Computed values

r2SCAN meta-GGA run on Pd2PtTe2 (Ibam) finished: average QTAIM atomic volume of Pd = 18.1 Å^3, average QTAIM atomic volume of Pt = 18.9 Å^3, average QTAIM atomic volume of Te = 22.7 Å^3
r2SCAN meta-GGA run on AgNi2Mg6 (Immm, no. 71) finished: average QTAIM atomic volume of Mg = 8.0 Å^3, average QTAIM atomic volume of Ni = 35.2 Å^3, average QTAIM atomic volume of Ag = 43.2 Å^3
r2SCAN+U run on Cs3CuZn2F9 (C2/m) finished: average QTAIM atomic volume of Cs = 28.7 Å^3, average QTAIM atomic volume of Cu = 9.4 Å^3, average QTAIM atomic volume of Zn = 9.7 Å^3, average QTAIM atomic volume of F = 13.5 Å^3
r2SCAN meta-GGA run on Ni8Pt2Zn (C2/m) finished: average QTAIM atomic volume of Ni = 10.7 Å^3, average QTAIM atomic volume of Pt = 16.2 Å^3, average QTAIM atomic volume of Zn = 10.7 Å^3
r2SCAN+U run on Cr3Ca5O13 (P1, no. 1) finished: average QTAIM atomic volume of Ca = 12.2 Å^3, average QTAIM atomic volume of Cr = 7.3 Å^3, average QTAIM atomic volume of O = 15.4 Å^3
r2SCAN+U run on V4LiOF11 (P1, no. 1) finished: average QTAIM atomic volume of Li = 3.0 Å^3, average QTAIM atomic volume of V = 7.9 Å^3, average QTAIM atomic volume of O = 14.7 Å^3, average QTAIM atomic volume of F = 13.9 Å^3
r2SCAN+U run on FeCuF6 (Fm-3m, no. 225) finished: average QTAIM atomic volume of Cu = 7.0 Å^3, average QTAIM atomic volume of Fe = 6.9 Å^3, average QTAIM atomic volume of F = 14.5 Å^3
r2SCAN meta-GGA run on SnCuYS3 (Cmcm, no. 63) finished: average QTAIM atomic volume of Y = 14.1 Å^3, average QTAIM atomic volume of Cu = 12.9 Å^3, average QTAIM atomic volume of Sn = 22.1 Å^3, average QTAIM atomic volume of S = 26.1 Å^3
r2SCAN meta-GGA run on Ni4Y3Ge4 (Immm, no. 71) finished: average QTAIM atomic volume of Y = 15.3 Å^3, average QTAIM atomic volume of Ni = 16.0 Å^3, average QTAIM atomic volume of Ge = 20.3 Å^3
r2SCAN+rVV10 run on RuLa5Te2 (Pbam, no. 55) finished: average QTAIM atomic volume of La = 26.8 Å^3, average QTAIM atomic volume of Ru = 33.0 Å^3, average QTAIM atomic volume of Te = 39.1 Å^3
r2SCAN meta-GGA run on Li3Si9B36C (R3m, no. 160) finished: average QTAIM atomic volume of Li = 3.8 Å^3, average QTAIM atomic volume of Si = 13.4 Å^3, average QTAIM atomic volume of B = 9.3 Å^3, average QTAIM atomic volume of C = 14.5 Å^3
r2SCAN meta-GGA run on Ba2Au3Ga4Al (P-4m2) finished: average QTAIM atomic volume of Ba = 25.4 Å^3, average QTAIM atomic volume of Au = 27.5 Å^3, average QTAIM atomic volume of Ga = 19.3 Å^3, average QTAIM atomic volume of Al = 16.0 Å^3
r2SCAN+rVV10 run on Pu3CeK3Se8 (R-3m, no. 166) finished: average QTAIM atomic volume of K = 22.1 Å^3, average QTAIM atomic volume of Ce = 20.2 Å^3, average QTAIM atomic volume of Pu = 21.4 Å^3, average QTAIM atomic volume of Se = 39.5 Å^3
r2SCAN meta-GGA run on CoNiP2 (Pmc21) finished: average QTAIM atomic volume of Co = 9.5 Å^3, average QTAIM atomic volume of Ni = 9.7 Å^3, average QTAIM atomic volume of P = 14.0 Å^3
r2SCAN+rVV10 run on TlAuCl2F2 (C2/c) finished: average QTAIM atomic volume of Tl = 30.1 Å^3, average QTAIM atomic volume of Au = 19.3 Å^3, average QTAIM atomic volume of Cl = 27.7 Å^3, average QTAIM atomic volume of F = 14.8 Å^3
r2SCAN+rVV10 run on C18H16BNO4 (Cc, no. 9) finished: average QTAIM atomic volume of C = 10.7 Å^3, average QTAIM atomic volume of H = 6.3 Å^3, average QTAIM atomic volume of B = 1.2 Å^3, average QTAIM atomic volume of O = 14.8 Å^3, average QTAIM atomic volume of N = 12.6 Å^3
r2SCAN meta-GGA run on Ba8Y3Pt4O18 (Pm-3m) finished: average QTAIM atomic volume of Ba = 25.8 Å^3, average QTAIM atomic volume of Y = 11.5 Å^3, average QTAIM atomic volume of Pt = 22.2 Å^3, average QTAIM atomic volume of O = 13.4 Å^3
r2SCAN+rVV10 run on UCdRb2Te4 (P2/m, no. 10) finished: average QTAIM atomic volume of Rb = 29.9 Å^3, average QTAIM atomic volume of Cd = 20.9 Å^3, average QTAIM atomic volume of U = 23.1 Å^3, average QTAIM atomic volume of Te = 47.5 Å^3
r2SCAN meta-GGA run on Ga2CoV (P4/mmm, no. 123) finished: average QTAIM atomic volume of V = 11.9 Å^3, average QTAIM atomic volume of Co = 11.9 Å^3, average QTAIM atomic volume of Ga = 13.6 Å^3
r2SCAN+rVV10 run on Cs3Re2NCl10 (I4/mmm) finished: average QTAIM atomic volume of Cs = 35.9 Å^3, average QTAIM atomic volume of Re = 12.5 Å^3, average QTAIM atomic volume of N = 13.7 Å^3, average QTAIM atomic volume of Cl = 30.8 Å^3
r2SCAN meta-GGA run on ordered Cd0.2Zn0.8S (P3m1, no. 156) finished: average QTAIM atomic volume of Cd = 19.4 Å^3, average QTAIM atomic volume of Zn = 13.3 Å^3, average QTAIM atomic volume of S = 26.8 Å^3
r2SCAN+rVV10 run on C12H8CaN2O6 (P21/c, no. 14) finished: average QTAIM atomic volume of Ca = 12.0 Å^3, average QTAIM atomic volume of C = 9.1 Å^3, average QTAIM atomic volume of O = 16.7 Å^3, average QTAIM atomic volume of N = 9.0 Å^3, average QTAIM atomic volume of H = 5.3 Å^3
r2SCAN+U+rVV10 run on CoC8O4F4·4H2O (P-1, no. 2) finished: average QTAIM atomic volume of Co = 9.3 Å^3, average QTAIM atomic volume of H = 1.7 Å^3, average QTAIM atomic volume of C = 7.6 Å^3, average QTAIM atomic volume of O = 15.6 Å^3, average QTAIM atomic volume of F = 13.7 Å^3
r2SCAN+U run on CsTl2CeBr6 (P21/c) finished: average QTAIM atomic volume of Cs = 40.6 Å^3, average QTAIM atomic volume of Tl = 34.9 Å^3, average QTAIM atomic volume of Ce = 21.1 Å^3, average QTAIM atomic volume of Br = 43.0 Å^3
r2SCAN+rVV10 run on RhBa2SbN (P4/mmm, no. 123) finished: average QTAIM atomic volume of Ba = 26.6 Å^3, average QTAIM atomic volume of Rh = 25.8 Å^3, average QTAIM atomic volume of Sb = 42.3 Å^3, average QTAIM atomic volume of N = 14.1 Å^3
r2SCAN+rVV10 run on C11H17NO5 (P21, no. 4) finished: average QTAIM atomic volume of C = 7.7 Å^3, average QTAIM atomic volume of H = 6.5 Å^3, average QTAIM atomic volume of O = 14.3 Å^3, average QTAIM atomic volume of N = 22.3 Å^3
r2SCAN meta-GGA run on PdYBC (P4/nmm, no. 129) finished: average QTAIM atomic volume of Y = 13.9 Å^3, average QTAIM atomic volume of Pd = 16.4 Å^3, average QTAIM atomic volume of B = 5.8 Å^3, average QTAIM atomic volume of C = 18.1 Å^3
r2SCAN meta-GGA run on La2Cu7Zn3 (P2/m) finished: average QTAIM atomic volume of La = 21.6 Å^3, average QTAIM atomic volume of Cu = 15.0 Å^3, average QTAIM atomic volume of Zn = 15.7 Å^3
r2SCAN meta-GGA run on PtRh2 (Pnma, no. 62) finished: average QTAIM atomic volume of Rh = 13.5 Å^3, average QTAIM atomic volume of Pt = 15.6 Å^3
r2SCAN meta-GGA run on Cr2AgKO7 (Pnma, no. 62) finished: average QTAIM atomic volume of K = 19.4 Å^3, average QTAIM atomic volume of Ag = 17.9 Å^3, average QTAIM atomic volume of Cr = 7.3 Å^3, average QTAIM atomic volume of O = 16.1 Å^3
r2SCAN meta-GGA run on Zn2IrMg3 (P2/m, no. 10) finished: average QTAIM atomic volume of Mg = 5.6 Å^3, average QTAIM atomic volume of Ir = 31.3 Å^3, average QTAIM atomic volume of Zn = 24.1 Å^3
r2SCAN meta-GGA run on SrIrCu (Imma) finished: average QTAIM atomic volume of Sr = 16.7 Å^3, average QTAIM atomic volume of Ir = 23.5 Å^3, average QTAIM atomic volume of Cu = 15.7 Å^3